Simulation summary

[Stillinger-Weber (force field)] cubic SeZn, (110)-plane biaxial strain: +2%: E_strain = 6.038 meV/atom, average in-plane stress (σxx + σyy)/2 (tensile > 0) = 2.137 GPa
[r²SCAN] rhombohedral ordered Cd0.2Hg0.4Zn0.4Se (R3m, no. 160), (0001)-plane biaxial strain: +3.6%: E_strain = 18.49 meV/atom, average in-plane stress (σxx + σyy)/2 (tensile > 0) = 2.998 GPa